First-principles data

RuIr$_{5}$Ga$_{6}$ (Immm) was studied in r2SCAN, where its unscreened intraband plasma energy equals 5.36 eV, its minimum unscreened plasma energy over polarizations equals 5.31 eV, its lowest plasmon energy equals 19.82 eV, its fraction of incident sunlight absorbed by an opaque specimen equals 47 %, its luminous transmittance T$_{lum}$ for a 10 nm thin film equals 28 % and its width of the hyperbolic frequency range equals 0.00 eV.

Ca$_{2}$Pd$_{3}$CuAs$_{4}$ (P$\bar{4}$m2) was studied in r2SCAN, where its unscreened intraband plasma energy equals 4.09 eV, its minimum unscreened plasma energy over polarizations equals 3.24 eV, its lowest plasmon energy equals 15.02 eV, its plasmonic figure of merit −ε′/ε″ at 633 nm equals 0.89, its fraction of incident sunlight absorbed by an opaque specimen equals 40 % and its luminous transmittance T$_{lum}$ for a 10 nm thin film equals 56 %.